## Pt (platinum), (111)-oriented film, about 9 Å thick
DFT-PBEsol results
E_vac − EF: 5.81 eV

## Ir₂LaGeSi (space group No. 107), (100)-oriented surface, 4.1 Å film
vdW-DF3-opt2 results
remark: doubtful
E_vac − EF: 4.32 eV

## ScYSe₂ (space group No. 164), (101̄0)-oriented surface, 9.9 Å film
DFT (LDA) results
E_vac − EF: 3.80 eV

## ZrAuInTe₃, (010)-oriented film, about 8 Å thick (on the ordered crystal's own axes), with Ag for the outermost In
DFT-r2SCAN results
E_vac − EF: 4.25 eV

## ZrSbSe (space group No. 71), (100)-oriented surface, 9.4 Å film
TASK results
E_vac − EF: 3.63 eV

## InCo₂Y (space group No. 51), (001)-oriented surface, 7.1 Å film
DFT-HSE06 results
remark: doubtful
E_vac − EF: 4.09 eV

## Al₃Rh₂Ti (space group No. 123), (110)-oriented surface, 8.3 Å film
DFT (LDA) results
E_vac − EF: 4.73 eV

## KIrF₆ (potassium hexafluoroiridate(V)) (space group No. 166), (112̄0)-oriented surface, 11.4 Å film
DFT-PBEsol results
E_vac − EF: 6.98 eV

## MoHf₄Ge₃ (space group No. 140), (101)-oriented surface, 4.7 Å film
DFT-PBEsol results
E_vac − EF: 3.88 eV

## Zn₄AgLa₅, (110)-oriented film, about 8 Å thick, with Cu for the outermost Ag
DFT-r2SCAN results
E_vac − EF: 3.09 eV

## TiRu2Ni3Al4 (space group P4mm), (110) surface, 4.2 Å film
DFT-HSE06 results
E_vac − EF: 4.61 eV

## CuNi₂Co₂ (space group No. 164), (101̄0)-oriented surface, 6.4 Å film
DFT-r2SCAN results
E_vac − EF: 4.28 eV

## InAgCa₂, (100)-oriented film, about 10 Å thick ({110} on the underlying cubic axes)
DFT-HSE06 results
E_vac − EF: 3.12 eV

## Zn₅Sc₄Ca (space group No. 123), (101)-oriented surface, 6.6 Å film
DFT-HSE06 results
E_vac − EF: 3.42 eV

## PtY₅Se₄ (space group No. 139), (100)-oriented surface, 8.0 Å film
DFT-PBEsol results
E_vac − EF: 3.23 eV

## NiPt₂Fe₃ (space group No. 123), (110)-oriented surface, 11.2 Å film
DFT-HSE06 results
E_vac − EF: 4.61 eV

## Pd₂NbZr₃, (110)-oriented film, about 10 Å thick ({110} on the underlying cubic axes), with Pt for the outermost Pd
DFT-PBEsol results
E_vac − EF: 3.97 eV

## ZnAu₄Mg₃ (space group No. 123), (110)-oriented surface, 4.6 Å film
rev-vdW-DF2 results
E_vac − EF: 4.39 eV

## LaZrNbN3 (space group P21/m), (100) surface, 11.2 Å film
DFT-r2SCAN results
E_vac − EF: 2.96 eV

## YbPtSb (space group F-43m), (110) surface, 4.6 Å film
SOGGA results
E_vac − EF: 3.34 eV

## Zr₂Hf₂C₃ (space group No. 2), (001)-oriented surface, 5.6 Å film
DFT-PBEsol results
E_vac − EF: 3.05 eV

## WSnS3Se (space group Imm2), (110) surface, 15.3 Å film
rev-vdW-DF2 results
E_vac − EF: 5.61 eV

## NbYSi (space group No. 129), (100)-oriented surface, 5.9 Å film
DFT-PBEsol results
E_vac − EF: 3.67 eV

## Pd5Te (space group C2/m), (010) surface, 11.9 Å film
DFT-r2SCAN results
E_vac − EF: 4.48 eV

## Hf3SiC (space group Cmcm), (110) surface, 13.0 Å film
rev-vdW-DF2 results
E_vac − EF: 3.69 eV

## TaPdZn2 (space group P4/mmm), (110) surface, 6.1 Å film
optB86b-vdW results
remark: doubtful: the k-mesh, or the interpolation on it, may be too coarse
E_vac − EF: 4.61 eV

## Pt₃NbTi₂ (space group No. 74), (001)-oriented surface, 11.8 Å film
DFT-r2SCAN results
E_vac − EF: 4.30 eV

## BaRh2In5, (010) film, about 8 Å thick (on the ordered crystal's own axes), with Zn for the outermost In
DFT-HSE06 results
E_vac − EF: 3.76 eV

## Ba7Sr4Ca, (10-10) film, about 12 Å thick (on the ordered crystal's own axes)
DFT-r2SCAN results
E_vac − EF: 2.43 eV

## Co₂Fe₃ (space group No. 139), (001)-oriented surface, 14.1 Å film
BEEF-vdW results
E_vac − EF: 4.16 eV

## NiRh₄ (space group No. 71), (001)-oriented surface, 19.7 Å film
DFT (LDA) results
E_vac − EF: 5.15 eV

## Nb6WPd (space group I4/mmm), (100) surface, 6.9 Å film
HSE12 results
E_vac − EF: 4.35 eV